{"compound": "Ta5N6", "space_group": "P63/mcm, No. 193", "method": "r2SCAN", "enthalpy of formation [eV/atom]": -1.30}